Calculated properties

According to r²SCAN+U+rVV10 shifted to the HSE06 gap, TlMnBr₃ [Pnma, no. 62] has a long-wavelength index of refraction of 2.12, an optical permittivity ε_opt of 4.51, a refractive index at a wavelength of 589 nm of 2.20, a birefringence Δn at long wavelengths of 0.010, a birefringence at a wavelength of 589 nm of 0.011 and a reciprocal dispersive power of 20.

At the r2SCAN level, Hf₂MoCu [Fm-3m, no. 225] shows an ω_p of 4.70 eV, a r.m.s. Fermi speed of 4.79 ×10⁵ m/s and a ρ_0 × λ of 10.8 ×10⁻¹⁶ Ω m².

At the r2SCAN level, V2Co3Rh3 [Pmmm] shows a number of electrons in occupied 3d states per V atom of 3.8, an occupied V 3d band center relative to the Fermi level of -2.56 eV, a number of electrons in occupied 3d states per Co atom of 7.7, an occupied Co 3d band center relative to the Fermi level of -2.60 eV, a number of electrons in occupied 4d states per Rh atom of 8.3 and an occupied Rh 4d band center relative to the Fermi level of -3.25 eV.

At the HSE06 level, Ag3UCl2F6 [C2/m] shows a theoretical lowest direct bandgap of 2.96 eV.